Simulation summary

VMoN2 [P-3m1]; PET-OMAD-S (machine-learned potential) (remark: doubtful: the cell's symmetry or starting geometry may have kept it from a lower structure); formation enthalpy: -0.97 eV atom⁻¹